Computed values

rev-vdW-DF2 predicts that Si in place of one Ti atom 2.2 Å below the TiN(100) surface (remark: run without spin, though it may be magnetic) has a height of Si above the clean surface's top atoms of -2.17 Å, a displacement of Si from the lattice site of 0.03 Å, a distance from Si to the nearest N of 1.89 Å, a Bader charge of Si of 2.84 e and a largest displacement of a host atom of 0.28 Å.
rev-vdW-DF2 gives Si adsorbed on Cu(100) (silicon coverage of 1.7 nm⁻², most stable position) a height of Si above the clean surface's top atoms of 1.45 Å, a distance from Si to the nearest Cu of 2.32 Å and a Bader charge of Si of 0.27 e.